Q: What does DFT (PBEsol) give for MgNi2Si2 (I4/mmm)?
A: The heat of formation is -0.5 eV atom⁻¹.

Q: What does BEEF-vdW give for the point defect Cl_Te (site 1 of 2) in ordered Sc3AsTe1.5Se0.5 (P-1) (substitution level 1/9)?
A: The electronic DOS in a window of about ±0.4 eV centered on the Fermi energy is 0.555 states/eV per atom.